Relaxed structures from a DFT study of Ga on Si's site at the Si core of the 90° Shockley partial in SiC (F-43m)

They can include metastable forms and reference structures, such as a clean host or a free molecule. Learned potentials proposed many of the starting structures, and made any amorphous part.

The defect in the dipole's cell (C288GaSi287, charge +3), relaxed in r2SCAN:
576
Lattice="15.0888 -15.1411 0.0158 16.9147 15.1411 -0.0209 0 0 12.3218" pbc="T T T"
C 8.443 -7.89 0.014
Si 15.607 -7.255 0.006
Si 20.906 -7.241 0.007
C 15.643 -5.364 0.006
C 20.927 -5.375 0.009
Si 22.701 -4.778 0.025
Si 6.611 -4.713 0.006
Si 17.432 -4.734 0.004
C 22.754 -2.897 0.024
C 27.852 -2.915 0.004
C 12.178 -2.824 0
C 17.533 -2.844 0.001
Si 8.365 -2.181 0.014
Si 14.026 -2.21 0.001
C 14.257 -0.314 0.001
Si 6.104 0.406 0.023
Si 11.106 0.515 0.024
C 16.263 2.212 -0.002
C 27.273 2.155 0
C 5.89 2.27 -0.003
C 11.012 2.311 0.003
Si 18.078 2.844 -0.006
Si 12.822 2.906 0.005
C 18.148 4.733 0
C 23.548 4.677 0.026
C 7.576 4.821 0.002
C 12.848 4.758 0.008
Si 25.351 5.32 0.001
Si 9.345 5.409 0.001
Si 14.628 5.379 0.004
Si 19.95 5.352 0.003
C 9.342 7.252 0.006
C 14.633 7.253 0.006
C 19.968 7.253 -0.001
Si 11.107 7.863 0.023
Si 16.402 7.888 -0.002
Si 21.758 7.878 0.003
C 11.085 9.72 0.049
C 16.369 9.776 -0.008
C 21.74 9.79 -0.008
Si 12.832 10.359 0.004
Si 18.134 10.407 -0.012
C 8.002 -0.308 0.112
Si 23.544 2.751 0.063
Si 24.525 -2.32 0.169
C 25.06 -0.498 0.604
C 26.595 -0.493 1.311
C 13.061 -12.937 1.538
Si 14.816 -12.295 1.541
C 14.742 -10.407 1.544
C 20.031 -10.354 1.535
Si 11.131 -9.813 1.549
Si 16.504 -9.767 1.545
C 11.13 -7.893 1.547
C 16.492 -7.884 1.545
C 21.773 -7.862 1.55
Si 12.929 -7.261 1.547
Si 18.261 -7.246 1.545
C 12.963 -5.354 1.548
C 18.291 -5.367 1.544
C 7.552 -5.311 1.546
Si 9.371 -4.701 1.528
Si 14.771 -4.735 1.546
Si 20.066 -4.746 1.548
C 20.147 -2.865 1.54
C 3.84 -2.815 1.547
C 9.418 -2.773 1.498
C 14.869 -2.837 1.546
Si 11.303 -2.195 1.527
Si 16.693 -2.207 1.539
C 22.168 -0.381 1.488
C 11.61 -0.292 1.548
C 16.918 -0.319 1.525
Si 18.757 0.312 1.497
Si 30.183 0.312 1.498
Si 3.475 0.355 1.539
Si 13.481 0.351 1.547
C 3.267 2.234 1.524
C 13.624 2.226 1.543
C 18.952 2.199 1.527
C 8.417 2.344 1.547
Si 26.27 2.721 1.548
Si 20.793 2.802 1.532
Si 4.973 2.931 1.524
Si 15.425 2.857 1.541
C 15.487 4.737 1.543
C 20.843 4.707 1.54
C 26.245 4.66 1.535
C 10.209 4.777 1.548
Si 6.688 5.437 1.529
Si 17.275 5.369 1.54
C 22.667 7.246 1.546
C 17.29 7.259 1.539
Si 13.749 7.875 1.548
Si 19.073 7.887 1.537
C 13.717 9.749 1.547
C 19.047 9.787 1.531
Si 15.467 10.395 1.533
Si 20.826 10.42 1.53
C 15.381 12.281 1.517
Si 17.119 12.928 1.513
C 16.914 14.821 1.495
Si 7.544 -7.251 1.557
Si 23.547 -7.278 1.557
C 23.544 -5.437 1.562
Si 25.294 -4.83 1.626
Si 21.924 -2.269 1.553
Si 26.969 -2.327 1.552
Si 5.619 -2.16 1.553
C 5.327 -0.259 1.556
Si 10.191 2.933 1.572
Si 22.653 5.319 1.565
Si 11.984 5.383 1.554
C 11.986 7.241 1.559
C 25.266 -2.99 1.715
Si 8.371 0.537 1.659
C 24.384 2.105 1.654
Si 23.92 0.232 1.867
C 29.291 -0.337 3
Si 21.337 0.269 3.017
Si 27.406 0.263 2.956
Si 14.471 12.916 3.049
C 15.72 -12.926 3.08
Si 17.458 -12.277 3.084
C 12.054 -10.427 3.085
C 17.396 -10.398 3.085
Si 13.834 -9.785 3.084
Si 19.142 -9.745 3.086
C 8.443 -7.895 3.094
C 13.824 -7.889 3.085
C 19.131 -7.881 3.087
Si 10.238 -7.252 3.088
Si 15.607 -7.256 3.085
Si 20.891 -7.255 3.089
C 15.643 -5.366 3.085
C 20.902 -5.406 3.09
C 10.259 -5.322 3.084
Si 22.67 -4.837 3.094
Si 6.655 -4.663 3.089
Si 12.079 -4.717 3.089
Si 17.431 -4.735 3.085
C 22.676 -3.015 3.089
C 27.855 -2.902 3.098
C 12.152 -2.803 3.092
C 17.529 -2.847 3.081
C 6.658 -2.672 3.084
Si 2.872 -2.203 3.076
Si 8.602 -2.158 3.071
Si 14.013 -2.203 3.088
Si 19.323 -2.222 3.078
C 2.637 -0.307 3.059
C 9.144 -0.313 3.064
C 14.243 -0.312 3.097
C 19.536 -0.334 3.056
Si 0.826 0.325 3.055
Si 16.089 0.327 3.076
Si 10.874 0.363 3.131
Si 6.007 0.534 3.134
C 11.013 2.236 3.087
C 16.27 2.211 3.076
C 21.653 2.155 3.094
C 27.248 2.16 3.059
C 5.816 2.373 3.073
Si 18.083 2.841 3.072
Si 29.035 2.815 3.054
Si 12.792 2.867 3.094
Si 7.551 3.014 3.078
C 12.842 4.737 3.09
C 18.153 4.734 3.077
C 23.545 4.676 3.126
C 7.571 4.838 3.071
Si 25.352 5.315 3.084
Si 9.341 5.417 3.087
Si 14.62 5.369 3.086
Si 19.955 5.353 3.08
C 14.629 7.246 3.085
C 9.34 7.26 3.086
C 19.976 7.261 3.077
Si 11.11 7.856 3.105
Si 16.398 7.883 3.079
Si 21.772 7.893 3.082
C 11.094 9.704 3.13
C 16.364 9.77 3.073
C 21.767 9.824 3.071
Si 12.831 10.362 3.093
Si 18.128 10.403 3.068
C 18.036 12.295 3.055
Si 23.533 2.752 3.183
Si 24.358 -2.344 3.267
C 23.843 -0.512 3.731
C 22.302 -0.5 4.403
Si 8.15 0.525 4.355
C 26.74 -0.381 4.542
C 13.043 -12.941 4.616
Si 14.807 -12.3 4.619
C 14.736 -10.411 4.625
C 20.027 -10.353 4.637
Si 11.151 -9.792 4.628
Si 16.5 -9.77 4.625
C 11.142 -7.883 4.625
C 16.488 -7.886 4.627
C 21.774 -7.861 4.632
Si 7.543 -7.252 4.634
Si 12.935 -7.256 4.625
Si 23.546 -7.27 4.643
Si 18.256 -7.249 4.627
C 12.969 -5.354 4.623
C 18.286 -5.373 4.627
C 23.546 -5.421 4.646
C 7.551 -5.314 4.63
Si 20.059 -4.759 4.627
Si 9.367 -4.694 4.637
Si 14.773 -4.733 4.625
C 20.132 -2.888 4.622
C 3.819 -2.83 4.611
C 14.874 -2.839 4.623
Si 21.906 -2.325 4.612
Si 26.964 -2.271 4.628
Si 5.586 -2.162 4.609
Si 16.692 -2.206 4.62
C 5.205 -0.277 4.619
C 16.911 -0.318 4.616
Si 3.428 0.345 4.606
Si 18.731 0.316 4.6
Si 30.155 0.308 4.56
C 3.254 2.232 4.612
C 13.631 2.221 4.627
C 18.938 2.204 4.616
C 8.426 2.333 4.582
Si 20.772 2.816 4.619
Si 26.342 2.801 4.633
Si 4.962 2.929 4.621
Si 10.195 2.922 4.621
Si 15.423 2.851 4.621
C 15.489 4.735 4.622
C 20.835 4.716 4.625
C 26.281 4.704 4.618
C 10.211 4.775 4.618
Si 22.646 5.33 4.646
Si 6.687 5.433 4.616
Si 11.985 5.381 4.633
Si 17.275 5.365 4.619
C 11.986 7.24 4.641
C 17.289 7.255 4.618
C 22.664 7.251 4.627
Si 13.75 7.872 4.628
Si 19.071 7.882 4.617
C 13.719 9.743 4.626
C 19.042 9.779 4.608
Si 15.465 10.396 4.612
Si 20.818 10.412 4.607
C 15.376 12.285 4.596
Si 17.114 12.928 4.591
C 16.898 14.822 4.567
Si 25.304 -4.819 4.684
C 25.281 -2.971 4.738
C 9.406 -2.758 4.651
Si 11.298 -2.166 4.66
C 11.587 -0.275 4.704
Si 13.433 0.342 4.659
C 24.559 2.139 4.738
Si 24.991 0.258 4.951
C 7.788 -0.292 5.984
Si 21.51 0.26 6.046
Si 8.318 -2.164 6.113
C 19.622 -0.337 6.1
C 29.372 -0.34 6.119
Si 0.809 0.324 6.142
Si 27.572 0.262 6.077
Si 6.031 0.372 6.135
C 21.685 2.156 6.136
C 5.871 2.259 6.137
Si 29.046 2.825 6.15
Si 7.576 2.963 6.128
C 7.573 4.806 6.141
Si 18.129 10.403 6.148
C 18.038 12.296 6.136
Si 14.476 12.907 6.138
C 15.714 -12.928 6.162
Si 17.451 -12.276 6.161
C 12.057 -10.42 6.169
C 17.396 -10.395 6.168
Si 13.835 -9.781 6.168
Si 19.142 -9.734 6.168
C 8.444 -7.893 6.174
C 13.824 -7.885 6.167
C 19.137 -7.866 6.17
Si 10.242 -7.258 6.167
Si 15.606 -7.254 6.167
Si 20.903 -7.239 6.171
C 15.642 -5.363 6.167
C 20.926 -5.373 6.172
C 10.273 -5.342 6.16
Si 22.701 -4.778 6.185
Si 6.6 -4.72 6.164
Si 12.089 -4.728 6.166
Si 17.431 -4.733 6.166
C 22.754 -2.896 6.185
C 27.851 -2.915 6.165
C 6.527 -2.817 6.153
C 12.187 -2.829 6.169
C 17.532 -2.843 6.161
Si 2.877 -2.21 6.155
Si 14.029 -2.204 6.167
Si 19.334 -2.218 6.154
C 2.632 -0.315 6.152
C 14.275 -0.317 6.172
Si 16.084 0.325 6.156
C 16.268 2.21 6.162
C 27.272 2.154 6.162
C 11.065 2.347 6.163
Si 18.077 2.843 6.156
Si 23.544 2.75 6.223
Si 12.822 2.906 6.165
C 18.149 4.732 6.161
C 23.548 4.676 6.186
C 12.863 4.766 6.17
Si 19.948 5.349 6.163
Si 25.351 5.318 6.162
Si 9.341 5.406 6.156
Si 14.63 5.382 6.165
C 19.965 7.249 6.16
C 9.339 7.251 6.162
C 14.636 7.256 6.167
Si 11.106 7.862 6.183
Si 16.402 7.888 6.159
Si 21.755 7.874 6.163
C 11.084 9.72 6.209
C 16.366 9.774 6.153
C 21.732 9.781 6.15
Si 12.831 10.359 6.165
Si 24.526 -2.32 6.33
Si 10.894 0.504 6.291
C 25.06 -0.499 6.764
Si 8.771 0.529 7.323
C 26.596 -0.493 7.473
C 9.397 -2.743 7.628
C 22.168 -0.381 7.648
C 8.449 2.337 7.637
C 13.06 -12.938 7.703
Si 14.815 -12.295 7.705
C 14.741 -10.407 7.707
C 20.036 -10.371 7.7
Si 11.131 -9.813 7.711
Si 16.503 -9.767 7.707
C 11.131 -7.894 7.71
C 16.491 -7.883 7.708
C 21.775 -7.874 7.707
Si 7.544 -7.252 7.715
Si 12.929 -7.262 7.709
Si 23.546 -7.281 7.715
Si 18.26 -7.246 7.709
C 12.965 -5.358 7.71
C 18.291 -5.367 7.707
C 23.543 -5.439 7.722
C 7.55 -5.315 7.7
Si 9.364 -4.683 7.674
Si 14.771 -4.735 7.708
Si 20.066 -4.746 7.71
C 20.146 -2.865 7.702
C 3.825 -2.829 7.703
C 14.873 -2.84 7.71
Si 21.924 -2.269 7.714
Si 26.969 -2.328 7.713
Si 5.603 -2.197 7.704
Si 11.319 -2.171 7.69
Si 16.695 -2.206 7.701
C 5.309 -0.297 7.699
C 11.705 -0.302 7.75
C 16.928 -0.319 7.686
Si 13.477 0.333 7.719
Si 18.759 0.312 7.659
Si 30.181 0.311 7.665
Si 3.433 0.351 7.683
C 3.269 2.231 7.686
C 13.632 2.219 7.707
C 18.953 2.199 7.689
Si 26.27 2.721 7.709
Si 20.793 2.802 7.693
Si 4.984 2.913 7.655
Si 15.421 2.853 7.702
Si 10.197 2.97 7.684
C 15.489 4.736 7.704
C 20.843 4.706 7.702
C 26.245 4.66 7.697
C 10.217 4.807 7.705
Si 22.653 5.318 7.725
Si 6.696 5.419 7.681
Si 11.99 5.394 7.707
Si 17.274 5.367 7.701
C 11.99 7.25 7.719
C 22.666 7.244 7.706
C 17.289 7.257 7.7
Si 13.751 7.879 7.708
Si 19.07 7.883 7.698
C 13.718 9.753 7.708
C 19.041 9.781 7.691
Si 15.467 10.396 7.694
Si 20.818 10.409 7.688
C 15.381 12.282 7.68
Si 17.118 12.927 7.676
C 16.911 14.821 7.668
Si 25.294 -4.831 7.787
C 24.384 2.104 7.815
C 25.266 -2.991 7.876
Si 23.92 0.231 8.027
C 8.918 -0.286 9.034
Si 27.405 0.263 9.119
C 15.727 -12.926 9.244
Si 17.465 -12.275 9.244
C 12.053 -10.426 9.247
C 17.4 -10.4 9.247
Si 13.833 -9.785 9.246
Si 19.148 -9.754 9.245
C 13.824 -7.89 9.247
C 19.134 -7.888 9.248
Si 15.606 -7.257 9.247
Si 20.895 -7.264 9.248
Si 10.235 -7.245 9.246
C 15.644 -5.366 9.247
C 20.903 -5.412 9.25
C 10.254 -5.307 9.237
Si 6.65 -4.677 9.242
Si 12.08 -4.72 9.247
Si 17.431 -4.734 9.246
C 17.53 -2.847 9.243
C 6.643 -2.71 9.229
Si 2.881 -2.211 9.239
Si 14.021 -2.205 9.249
Si 19.324 -2.221 9.24
Si 8.552 -2.134 9.188
C 2.662 -0.309 9.237
C 19.539 -0.334 9.218
C 29.289 -0.337 9.164
Si 0.829 0.327 9.225
Si 16.107 0.326 9.241
Si 21.339 0.269 9.179
Si 10.811 0.376 9.214
Si 5.841 0.505 9.212
C 16.273 2.211 9.24
C 27.248 2.161 9.221
C 5.863 2.306 9.219
C 10.99 2.251 9.229
Si 18.085 2.842 9.234
Si 29.034 2.815 9.217
Si 12.782 2.868 9.234
Si 7.611 2.957 9.194
C 12.841 4.74 9.247
C 18.153 4.733 9.239
C 7.576 4.803 9.216
Si 25.352 5.316 9.244
Si 9.342 5.418 9.239
Si 14.619 5.37 9.242
Si 19.955 5.352 9.241
C 14.63 7.247 9.246
C 9.337 7.261 9.248
C 19.975 7.259 9.238
Si 16.399 7.884 9.239
Si 21.769 7.889 9.242
C 16.366 9.772 9.235
C 21.762 9.816 9.229
Si 18.129 10.403 9.229
C 18.041 12.297 9.219
Si 14.471 12.916 9.212
C 8.442 -7.893 9.254
Si 22.67 -4.839 9.255
C 22.675 -3.016 9.25
C 27.855 -2.901 9.26
C 12.156 -2.815 9.254
C 14.283 -0.315 9.259
C 21.654 2.155 9.256
Si 23.533 2.752 9.345
C 23.545 4.676 9.287
Si 11.11 7.858 9.264
C 11.093 9.705 9.291
Si 12.831 10.363 9.254
Si 24.358 -2.345 9.428
C 23.843 -0.513 9.891
C 22.302 -0.501 10.565
C 26.738 -0.381 10.703
Si 30.157 0.309 10.723
Ga 8.426 0.533 10.717
C 16.904 14.822 10.732
C 13.046 -12.94 10.777
Si 14.81 -12.298 10.781
C 14.738 -10.41 10.786
C 20.043 -10.371 10.789
Si 11.149 -9.789 10.788
Si 16.501 -9.77 10.786
C 11.14 -7.878 10.784
C 16.489 -7.887 10.787
C 21.78 -7.873 10.79
Si 7.544 -7.251 10.795
Si 12.934 -7.256 10.786
Si 18.257 -7.25 10.786
Si 23.548 -7.272 10.805
C 12.969 -5.355 10.784
C 18.286 -5.374 10.787
C 23.546 -5.423 10.809
C 7.55 -5.312 10.788
Si 20.06 -4.761 10.787
Si 25.304 -4.82 10.846
Si 9.359 -4.681 10.788
Si 14.774 -4.736 10.786
C 20.133 -2.89 10.783
C 3.843 -2.819 10.776
C 14.876 -2.841 10.786
C 9.387 -2.725 10.796
Si 21.907 -2.326 10.773
Si 26.963 -2.271 10.79
Si 5.629 -2.195 10.766
Si 11.282 -2.194 10.801
Si 16.696 -2.207 10.783
C 5.381 -0.284 10.776
C 11.539 -0.29 10.795
C 16.923 -0.319 10.782
Si 18.738 0.316 10.764
Si 3.455 0.361 10.775
Si 13.474 0.354 10.78
C 3.281 2.235 10.77
C 13.616 2.227 10.783
C 18.94 2.204 10.778
C 8.433 2.435 10.767
Si 20.774 2.817 10.781
Si 26.341 2.801 10.794
Si 4.997 2.915 10.79
Si 15.424 2.856 10.777
Si 10.186 2.958 10.756
C 15.486 4.737 10.783
C 20.836 4.717 10.786
C 26.28 4.706 10.78
C 10.223 4.797 10.781
Si 22.646 5.331 10.807
Si 6.704 5.417 10.769
Si 11.988 5.393 10.786
Si 17.275 5.367 10.779
C 11.991 7.247 10.802
C 17.29 7.257 10.779
C 22.664 7.252 10.788
Si 13.752 7.876 10.787
Si 19.073 7.884 10.778
C 13.722 9.746 10.787
C 19.047 9.784 10.77
Si 15.468 10.398 10.773
Si 20.826 10.413 10.769
C 15.38 12.287 10.758
Si 17.119 12.929 10.755
C 25.281 -2.971 10.9
C 24.558 2.139 10.9
Si 24.99 0.258 11.112
Si 21.512 0.26 12.208
Si 27.571 0.262 12.237
C 15.723 -12.926 12.319
Si 17.461 -12.275 12.327
C 12.057 -10.418 12.329
C 17.401 -10.396 12.324
Si 13.835 -9.78 12.328
Si 19.148 -9.735 12.324
C 13.824 -7.885 12.328
C 19.14 -7.868 12.324
Si 10.24 -7.255 12.325
C 10.268 -5.334 12.317
Si 12.087 -4.73 12.324
C 6.557 -2.802 12.322
Si 2.896 -2.207 12.32
Si 19.335 -2.219 12.315
C 2.674 -0.31 12.311
C 19.625 -0.337 12.264
C 29.37 -0.341 12.278
Si 0.825 0.327 12.299
Si 16.089 0.326 12.313
C 21.686 2.156 12.297
Si 29.046 2.826 12.31
Si 7.586 2.988 12.306
C 18.05 12.302 12.297
Si 14.476 12.907 12.298
